compound, symmetry, system, theory, result
L12 Ni3Sn, "Pm-3m, no. 221", "Sn-site vanadium, 1 out of 8", LDA, density of states within about 0.4 eV of the Fermi level 0.624 states/eV per atom
LaPdAuAg, R3m, "neutral Au vacancy, 32-atom cell", PBEsol, density of states within about 0.4 eV of the Fermi level 0.447 states/eV per atom
MnCo3Al2, "P4/mmm, no. 123", "Ge_Al, 1 out of 8", r2SCAN, density of states within about 0.4 eV of the Fermi level 0.497 states/eV per atom; spin polarisation near the Fermi level 24.25 %; net spin moment of the cell 19.29 μB; largest spin moment on one atom 3.289 μB
Mo5B2P, "I4/mcm, no. 140", -, HSE06, density of states within about 0.4 eV of the Fermi level 0.512 states/eV per atom